Within HSE06 on r2SCAN+rVV10 geometries, wurtzite ZnO doped with 25% Be on the cation sites (fully relaxed, one Zn<sub>36</sub>Be<sub>12</sub>O<sub>48</sub> SQS, uniform switching through the layered hexagonal (P6_3/mmc) structure) is found to have a calculated E<sub>g</sub> (at the transition state) of 3.37 eV.
the gas-phase reaction e + Ag(NH<sub>3</sub>) → NH<sub>3</sub>⁺ + Ag + 2e was studied in ωB97M-V//ωB97X-D3(BJ) (remark: not checked against measurements), where its thermochemical threshold at 0 K equals 10.36 eV.
W(110) + 21.2 O/nm² (adsorbed on the bare surface) (0.85 nm^2 surface supercell) was studied in r2SCAN+rVV10 (remark: a rebuilt layer, which a real surface needn't reach; this coverage is unstable against its neighbours, or a lower structure was missed), where its average Bader atomic charge before the modification, for lifted surface W bonded to 4 of the added O equals -0.07 e, its average Bader atomic charge after the modification, for lifted surface W bonded to 4 of the added O equals 2.92 e, its avg. d(W–W) of intact backbonds before modification (lifted surface W bound to 4 added O) equals 2.738 angstrom and its post-modification mean bond distance of intact back bonds to W for lifted surface W coordinated by 4 added O equals 3.278 angstrom.
Within r2SCAN-D4//ωB97X-D3(BJ), gas-phase Ni(CO)<sub>2</sub>⁺ production via e⁻ + Ni(CO)<sub>2</sub>(PF<sub>3</sub>) → Ni(CO)<sub>2</sub>⁺ + PF<sub>3</sub> + 2e⁻ (remark: not checked against measurements; the double hybrid and the other functionals disagree) is found to have a thermochemical threshold at 0 K of 9.80 eV.
Within LDA on r2SCAN geometries, slip by 1/2[110] on the (001) plane in cubic Ni<sub>3</sub>Ga [Pm-3m, #221] (interlayer distance across the slip plane: 1.77 Å) (remark: not checked against measurements) is found to have an unstable stacking fault energy γ<sub>usf</sub> with relaxation only normal to the slip plane of 1149 mJ/m² and a generalised stacking fault energy at complete slip, with relaxation restricted to the normal direction of -46.9 mJ/m².
The reaction SiCl2(g) → SiCl2* (addition to dangling bonds; the Si atom bridges the two sites) at the two atoms of one dimer (bare Si and bare Si) on hydrogen-passivated (2×1) reconstruction of the silicon (001) surface, outside the reaction site (periodic surface cell, 2.36 nm²) was studied in HSE06-D3(BJ)//r2SCAN+rVV10 with a CCSD(T) cluster correction (remark: not checked against measurements), where its energy of the product relative to the separated reactants equals -2.63 eV.
Within a collision-limit estimate on PBE0-D3(BJ), the gas-phase reaction LaCl3(NCMe) → LaCl3 + MeCN (NCMe: acetonitrile) (remark: not checked against measurements) is found to have a log10 of the upper-bound first-order rate constant (s⁻¹) in the high-pressure limit at 200 °C of 5.1, a log10 of the upper-bound first-order rate constant (s⁻¹) in the high-pressure limit at 300 °C of 7.2 and a log10 of the upper-bound first-order rate constant (s⁻¹) in the high-pressure limit at 400 °C of 8.6.
Br substituting for S in free-standing monolayer 1T-ZrS<sub>2</sub> was studied in HSE06 (remark: a shallow level, mostly set by the cell's size; depends on the cell's size; such values missed their lab check), where its (1+/0) charge transition level above the VBM equals 1.80 eV, its donor ionization energy (1+/0) equals 0.25 eV and its ε(+1/0) vs. vacuum equals -5.30 eV.
HCl adsorbed on a bare NiSi(010) slab, Pnma convention with the shortest lattice constant along b (molecular adsorption, coverage 0.89 nm⁻²) was studied in r2SCAN+rVV10 (remark: the thin slab distorts; the surface is metastable, as it has a lower form; at best metastable, as a reacted form is lower in r2SCAN+rVV10), where its shortest bond length between an Cl atom of the adsorbate and an Ni atom of the surface equals 2.50 angstrom and its largest change in d(Cl–H) from the free to the adsorbed molecule equals 0.010 angstrom.
Within harmonic transition-state theory on RPBE//rev-vdW-DF2, dissociation of adsorbed C<sub>2</sub>H<sub>4</sub> into 2 adsorbed CH<sub>2</sub> on Rh(211) is found to have a decadic logarithm of the forward rate coefficient in s⁻¹ at 200 °C of 1.8, a decadic logarithm of the forward rate coefficient in s⁻¹ at 300 °C of 3.8, a decadic logarithm of the forward rate coefficient in s⁻¹ at 400 °C of 5.2, a log10 of the backward rate constant in site⁻¹ s⁻¹ at 300 °C and unit coverages of 4.9 and a log10 of the probability of reaction per surface impingement from the gas at 300 °C of -4.7.
Within HISS, Te incorporated on the O sublattice (Te<sub>O</sub>) in monoclinic HfO<sub>2</sub> [P2<sub>1</sub>/c, #14] (O site type: 3 × Hf at mean 2.08 Å, spin polarization 0 μB at q = 0 and 1 μB at q = -1) (remark: such values missed their lab check) is found to have a Franck–Condon energy E<sub>FC</sub> in final charge state 0, from the ground-state geometry of initial charge state -1 of 1.04 eV, a Huang–Rhys factor on the q = 0 potential energy surface, starting from the q = -1 structure of 29, an effective phonon energy ħΩ in charge state 0, along the 0/-1 configuration coordinate of 30 meV and an effective phonon energy ħΩ in charge state -1, along the 0/-1 configuration coordinate of 27 meV.
Within r2SCAN+rVV10//rev-vdW-DF2, *SiFI → *SiF + *I on TaSi<sub>2</sub>(10-12) (Si-terminated) (remark: the same calculation in rev-vdW-DF2 missed its lab check) is found to have an activation barrier relative to the adsorbed reactant of 0.10 eV.
Cleavage along the (110) plane of cubic CoSi<sub>2</sub> [Fm-3m, #225] (CaF2-type, interlayer spacing of 1.88 Å at the cleavage plane, mixed Co–Si termination on both faces) was studied in RPBE on rescaled r2SCAN geometries (remark: not checked against measurements), where its relaxed cleavage energy (sum over both faces, 1×1 cell) equals 3.09 J/m², its rigid W<sub>sep</sub> (both faces together, unrelaxed) equals 3.14 J/m² and its critical stress σ<sub>c</sub> for rigid cleavage, estimated at the r²SCAN peak-stress opening equals 26.3 GPa.
An O atom (in C6H19GaHfN3O2; bonded to H and Ga; accepting an H bond from O) of the adsorbed product of the step Ga-O-H* + Hf(NMe2)4 → Ga-O-Hf(NMe2)3* + HNMe2 (earlier: GaMe3 binds at O-H and loses Me as CH4, then H2O replaces the grafted group's Me with OH, releasing CH4 (twice)) on α-cristobalite SiO2(101) with 4.9 single silanols per nm² (coverage 0.61 per nm²) was studied in r2SCAN on r2SCAN+rVV10 geometries (remark: the product may have lower forms), where its initial-state Bader charge of O (no core hole) equals -1.27 e, its Bader charge on O in the core-hole state, including the charge of the hole equals -0.74 e and its change in adsorbate Bader electron population from the ground state to the core-hole state (overestimates electron transfer) equals 0.16.
A C atom (in C6H18HfN3; bonded to 3 H and N; one of 6 alike) of the adsorbed product of the step Hf(NMe2)4 → Hf(NMe2)3* + NMe2* on clean wurtzite ZnO(10-10) (coverage 0.75 × 10¹⁴ cm⁻²) was studied in r2SCAN ΔSCF on r2SCAN+rVV10 geometries (remark: not checked against measurements; the product may have lower forms), where its C 1s CLS vs. the C site with one N and 3 H as bonded neighbours in gas-phase TDMAHf equals -0.18 eV, its C 1s binding-energy shift excluding final-state relaxation (reference: C bonded to 3 H and N in the gas-phase Hf(NMe2)4 precursor) equals 0.87 eV and its part of the C 1s core-level shift arising from screening of the core hole, referenced to C bonded to 3 H and N in tetrakis(dimethylamino)hafnium vapor equals -1.05 eV.
the gas-phase reaction HfCpCl3 + SiH(OSiH3)3 → HfHCl3 + Si(OSiH3)3(cyclo[CHCHCHCHCH]) (second reactant: a molecular model of a hydride; surface modeled: silica) was studied in transition-state theory with Eckart tunneling on PW6B95-D3(BJ)//ωB97X-D3(BJ) (remark: not checked against measurements; another of the model's groups binds in the highest saddle, which may lie too low), where its log₁₀[k<sub>∞</sub>(100 °C)/(cm³ molec⁻¹ s⁻¹)] equals -36.4, its log₁₀[k<sub>∞</sub>(200 °C)/(cm³ molec⁻¹ s⁻¹)] equals -31.5, its log₁₀[k<sub>∞</sub>(300 °C)/(cm³ molec⁻¹ s⁻¹)] equals -28.9 and its log₁₀[k<sub>∞</sub>(400 °C)/(cm³ molec⁻¹ s⁻¹)] equals -27.1.